Task: estimate the r2SCAN with HSE06 band edges result for Ti on Al's site in AgAlO2 in P63/mmc (remark: further charges may be stable).
Answer: trap depth Ec − Et (+1/0) 0.54 eV

Task: estimate the r2SCAN meta-GGA result for Ca2ScIrO6 in P21/c.
Answer: EFG Vzz (Ir) -5.03 ×10²¹ V/m², asymmetry parameter η of the Ir EFG tensor 0.64, Ir NQCC (absolute value) 99.2 MHz and frequency of the uppermost Ir NQR line 52.8 MHz

Q: What does r2SCAN + SOC give for LaCo2GaC in Cmcm?
A: The MAE density is 0.27 MJ/m³ and the E_MCA is 0.065 meV per magnetic atom.

Task: estimate the r2SCAN + SOC result for V4MoFe in P4/mmm.
Answer: m_orb(Fe) for M ∥ c 0.037 Bohr magnetons and μ_orb of Fe (spins ∥ a) 0.038 Bohr magnetons

Q: What does r2SCAN meta-GGA give for YMgPt2Ge2 in P-3m1?
A: The EFG Vzz (Pt) is 21.6 ×10²¹ V/m² and the asymmetry parameter η of the Pt EFG tensor is 0.00.

Q: What does r2SCAN meta-GGA give for BaRuO4F in P-1?
A: The asymmetry parameter η of the Ru EFG tensor is 0.19.

Task: estimate the r2SCAN meta-GGA result for Ni3RhAl4 in P4/mmm.
Answer: CIE 1976 b* coordinate -1

Q: What does r2SCAN meta-GGA give for SrMgPt2Zn2 in P-3m1?
A: The fraction of daylight transmitted by a 10-nm-thick film is 30 %.

Task: estimate the r2SCAN meta-GGA result for the 197Au nuclear gamma resonance (NGR) spectrum of La11Ag9Au4 in Cmmm.
Answer: Mössbauer quadrupole splitting of gold 1.97 mm/s, EFG Vzz (Au) 18.3 ×10²¹ V/m² and asymmetry parameter η of the Au EFG tensor 0.32

Q: What does r2SCAN+U give for CaNi2(O2)(PO4)2 in Fddd?
A: The formation energy is -2.04 eV per atom.

Task: estimate the r2SCAN + SOC result for ScMnZn4 in F-43m.
Answer: μ_orb of Mn (spins ∥ [1 −1 1]) 0.010 Bohr magnetons and μ_orb of Mn (spins ∥ [110]) 0.012 Bohr magnetons

Q: What does r2SCAN+rVV10 give for Cu2CdGeTe3Se in Cm?
A: The single-axis rms displacement u_rms (Cu, 0 K) is 0.053 Å, the single-axis rms displacement u_rms (Cd, 0 K) is 0.047 Å, the single-axis rms displacement u_rms (Ge, 0 K) is 0.043 Å, the single-axis rms displacement u_rms (Te, 0 K) is 0.040 Å and the single-axis rms displacement u_rms (Se, 0 K) is 0.044 Å.

Task: estimate the r2SCAN with HSE06 band edges result for a Nb_Mo center in Y2Mo4O15 in P21/c (site 4e at 0.12 0.1 0.16, in the growth that favours it most).
Answer: defect formation energy at the valence band maximum (q = +2) 0.12 eV, defect formation energy at the valence band maximum (q = 0) 2.49 eV and defect formation energy at the valence band maximum (q = -1) 4.02 eV

Task: estimate the r2SCAN + SOC result for NbV4Mn5 in P4/mmm.
Answer: MAE density 0.40 MJ/m³ and E_MCA 0.038 meV per magnetic atom

Q: What does r2SCAN + SOC give for Ni6Rh2Pt in C2/m?
A: The MAE density is 0.85 MJ/m³, the E_MCA is 0.072 meV per magnetic atom, the anisotropy field Ba is 2.7 T, the magnetic hardness parameter √(K/(μ₀M_s²)) is 1.31 and the theoretical limit of the magnetic energy product (BH)_max is 125 kJ/m³.

Q: What does r2SCAN meta-GGA give for HfNiIrPt in Pmmm?
A: The EFG Vzz (Pt) is 14.7 ×10²¹ V/m² and the asymmetry parameter η of the Pt EFG tensor is 0.04.

Task: estimate the r2SCAN + SOC result for MoCoNi2 in Cmcm.
Answer: m_orb(Mo) for M ∥ b 0.003 Bohr magnetons, m_orb(Ni) for M ∥ b 0.012 Bohr magnetons and μ_orb of Co (spins ∥ a) 0.047 Bohr magnetons

Q: What does r2SCAN meta-GGA give for Zr6PtZn in I4/mmm?
A: The EFG Vzz (Pt) is -6.16 ×10²¹ V/m² and the asymmetry parameter η of the Pt EFG tensor is 0.00.

Task: estimate the DD-RSH-CAM result for a Sb_Dy center in cubic dysprosium oxide (site 8a at 0 0 0) (remark: 4f levels left out).
Answer: trap level Et − Ev (+2/0) 4.52 eV, trap depth Ec − Et (+2/0) 2.37 eV, trap level Et − Ev (0/-2) 5.78 eV and trap depth Ec − Et (0/-2) 1.11 eV

Q: What does r2SCAN meta-GGA give for β-copper pyrovanadate in C2/c (at 300 K)?
A: The lattice contribution to the thermal conductivity parallel to a is 1.9 W/m·K, the κL along b is 2.6 W/m·K and the lattice part of the thermal conductivity along c is 3.2 W/m·K.

Q: What does r2SCAN meta-GGA give for BaRhAuP in P4/nmm?
A: The EFG Vzz (Rh) is -1.30 ×10²¹ V/m² and the asymmetry parameter η of the Rh EFG tensor is 0.00.

Task: estimate the r2SCAN meta-GGA result for MgRuPtSn in Pmmm.
Answer: A^U 1.1

Task: estimate the r2SCAN meta-GGA result for Sr2AuSn in P4/mmm.
Answer: EFG Vzz (Au) 7.01 ×10²¹ V/m² and asymmetry parameter η of the Au EFG tensor 0.00

Q: What does r2SCAN+rVV10 shifted to the HSE06 gap give for C16H20N2O8 in P-1?
A: The Abbe number is 3.4.

Q: What does r2SCAN meta-GGA give for YbPt2Si in Pnma?
A: The position of the lowest plasmon resonance is 17.05 eV and the energy width ΔE of the hyperbolic window is 0.00 eV.

Task: estimate the r2SCAN with HSE06 band edges result for a Mn_Cu center in NaCuTiS3 in Pnma (in the growth that favours it most) (remark: further charges may be stable).
Answer: defect formation energy with EF halfway between the VBM and CBM 0.45 eV

Q: What does r2SCAN + SOC give for ScCoPtAl in F-43m?
A: The m_orb(Co) for M ∥ c is 0.034 Bohr magnetons, the m_orb(Pt) for M ∥ c is 0.025 Bohr magnetons and the μ_orb of Co (spins ∥ a) is 0.044 Bohr magnetons.

Task: estimate the r2SCAN meta-GGA result for La6ScZn2 in C2/m.
Answer: Zn NQCC (absolute value) 6.53 MHz and frequency of the uppermost Zn NQR line 1.90 MHz

Task: estimate the r2SCAN meta-GGA result for La4Al2S in C2/m.
Answer: S NQCC (absolute value) 0.779 MHz and frequency of the uppermost S NQR line 0.392 MHz

Task: estimate the r2SCAN+rVV10 result for NiSb2(010) (Pnnm) deposited on Gd3NbO7(100) (Cmcm) (remark: this method failed a lab check: work of separation).
Answer: work of separation 0.92 J m⁻²

Task: estimate the HSE06 + SOC result for holes in VOF3 in P21/c (remark: The holes are so heavy that they may hop rather than move in bands, which the calculation assumes).
Answer: (S²σ/τ)_max at T = 600 K 6.9 ×10¹⁰ W/(m K² s) and (S²σ/τ)_max at T = 900 K 6.4 ×10¹⁰ W/(m K² s)

Task: estimate the r2SCAN+rVV10 result for AuSnSe4 in C2/m.
Answer: EFG Vzz (Au) -11.2 ×10²¹ V/m², asymmetry parameter η of the Au EFG tensor 0.12, Au NQCC (absolute value) 148 MHz and frequency of the uppermost Au NQR line 74.3 MHz